DFT results

Mo₄S₇Te (space group No. 156), V_Mo[0] (site 3 of 4), supercell size: 36 atoms, reference: pure elements; MACE-MPA-0+D3(BJ) (machine-learned potential) (remark: doubtful); E_form: 5.49 eV
In3Se2S2 (space group C2/m), (001) surface, 13.3 Å film; HSE; computed energy gap: 0.00 eV